Simulation summary

With HSE06@PBE, we obtain for a two-dimensional structure of SnMg2Br6 (space group C2/m, #12) (2-layer slab) an ionization potential (IP) of 6.78 eV.
Calculations on a (11-20)-oriented Hg2SSe surface (space group P3m1, #156) (4.3 Å thick film) with PBE+D3(BJ) yield an ionization potential (IP) of 5.46 eV.
With DFT (LDA), we obtain for V_Ni[0] in CaF2-type nickel disilicide (periodic cell with 24 atoms) a density of states within about 0.4 eV of the Fermi energy of 0.287 states/eV per atom.
With RPBE, we obtain for PtPdSi2 (space group Pmn21) a density of states within about 0.2 eV of the Fermi energy of 0.230 states/eV per atom.